crystal; case; theory; remark; q_P (IAO, ground state) [e]
SiO2 on Si(001); "added P atom (bonded to 1 O at 1.64 Å and 2 Si at 2.29 Å; 1.1 Å into the Si from the interface) at a Si dangling bond (backed by two Si and one O) with P in place of the Si (charge 0; 1.1 Å into the Si from the interface) in a stack"; HSE06; one small model of the interface; 0.36